Simulation summary

crystal; case; functional; remark; result
α-quartz SiO2; As_{i} defect; DD-RSH-CAM; "a lower state may be missing; this method missed its lab check on levels"; "zero-phonon line (ZPL) for electron capture at q = +1 5.80 eV; relaxation energy for electron capture in charge state +1 1.74 eV; ⟨ħω⟩ (e⁻ capture, initial q = +1) 61 meV; classical barrier height Eb for radiationless electron capture at defect charge +1 2.37 eV; PL peak position for radiative electron capture by the +1 charge state 4.06 eV; FWHM at 300 K of the luminescence from electron capture by a centre of charge +1 0.84 eV"
amorphous InGaZnO4 of low density (5.53 g/cm³); "Zn atom (bonded to 4 O; 3.30 Å from the defect) at an O vacancy (charge +2; the missing O was bonded to 1 In, 1 Ga and 1 Zn; nearest metals Ga at 1.8 Å, Zn at 1.8 Å, In at 2.2 Å, Zn at 2.8 Å and Zn at 3.3 Å)"; HSE06 on r²SCAN geometries; "such values missed their lab check; a learned potential made the glass"; ⁶⁷Zn quadrupolar coupling constant C_Q -23.9 MHz